{"compound": "w-BN", "space_group": "P6_3mc", "method": "rev-vdW-DF2", "energy relative to the P63/mmc phase [meV atom⁻¹]": 11.60}
{"compound": "FeS", "space_group": "F-43m", "method": "PET-OMat-S (machine-learned potential)", "energy relative to the P63/mmc phase [meV atom⁻¹]": -57.85}
{"compound": "FeAs", "space_group": "F-43m", "method": "PET-OMat-S (machine-learned potential)", "energy relative to the P63/mmc phase [meV atom⁻¹]": 456.3}
{"compound": "δ-NbN", "method": "SevenNet-l3i5 (machine-learned potential)", "energy relative to the P63/mmc phase [meV atom⁻¹]": 170.7}
{"compound": "V3Ga", "space_group": "Cmmm", "method": "SevenNet-0 (machine-learned potential)", "energy relative to the P63/mmc phase [meV atom⁻¹]": 8.36}
{"compound": "fluorite-type SiO2", "space_group": "Fm-3m", "method": "MACE-MPA-0 (machine-learned potential)", "energy relative to the P63/mmc phase [meV atom⁻¹]": 1148}
{"compound": "antifluorite Na2S", "space_group": "Fm-3m", "method": "PBE+D4", "energy relative to the P63/mmc phase [meV atom⁻¹]": -88.43}
{"compound": "NiAs", "space_group": "Cmc2_1", "method": "DFT (PBEsol)", "remark": "doubtful: it includes the strain energy of another functional's geometry", "energy relative to the P63/mmc phase [meV atom⁻¹]": -3.14}
{"compound": "rock-salt ZrAs", "method": "DFT (r2SCAN)", "remark": "doubtful: it includes the strain energy of another functional's geometry", "energy relative to the P63/mmc phase [meV atom⁻¹]": 66.74}
{"compound": "MnZn3", "space_group": "R-3m", "method": "PET-OMat-S (machine-learned potential)", "remark": "not the ground state", "energy relative to the P63/mmc phase [meV atom⁻¹]": 94.13}
{"compound": "α-NaS", "space_group": "P-62m", "method": "DFT (PBEsol)", "energy relative to the P63/mmc phase [meV atom⁻¹]": -0.28}
{"compound": "Sn", "space_group": "Ia-3", "method": "DFT (PBE)", "energy relative to the P63/mmc phase [meV atom⁻¹]": 76.69}
{"compound": "3R graphite (C)", "system": "started as R-3m (form 2)", "method": "CHGNet 0.3.0 (machine-learned potential)", "remark": "doubtful: it includes the strain energy of another functional's geometry", "energy relative to the P63/mmc phase [meV atom⁻¹]": -1.35}
{"compound": "Ge", "space_group": "Ia-3", "method": "Tersoff (force field)", "energy relative to the P63/mmc phase [meV atom⁻¹]": 262.9}
{"compound": "GaS", "space_group": "R-3m", "method": "PBEsol+D3(BJ)", "remark": "doubtful: it includes the strain energy of another functional's geometry", "energy relative to the P63/mmc phase [meV atom⁻¹]": 2.87}
{"compound": "β-CuBr", "method": "DFT-LDA", "energy relative to the P63/mmc phase [meV atom⁻¹]": -51.34}